Simulation summary

At the AMSET (on HSE06's bands) level, GeTe2 (germanium ditelluride) (space group I-42d) shows a mobility of electrons in the photodiode of 76.5 cm²/(V s) and a mobility of holes in the photodiode of 70.5 cm²/(V s).
At the r²SCAN level, ScVCl6 (space group P-31c) shows a volume of 25.9 Å³ per atom.
At the HSEsol level, chalcopyrite cadmium silicon arsenide shows an electronic permittivity of 10.68, a lowest optical vibration at Γ of 52 cm⁻¹ and a highest vibration at Γ, with the longitudinal shift of 417 cm⁻¹. Measurements on CdSiAs2 (I-42d) find an electronic permittivity of 11.6 (in the basal plane).
At the r²SCAN level, cadmium germanium phosphide chalcopyrite shows a density of 4.56 g/cm³, an energy above competing phases of -18 meV/atom and a cohesive energy of 3.10 eV/atom. In experiments on CdGeP2 (I-42d), the density is 4.48 g/cm³ (chalcopyrite).